1. tetradymite (Bi2Te2S) in R-3m, nanosheet, thickness of 2 layers: r2SCAN+D3(BJ) cleavage energy E_cl 0.31 J m-2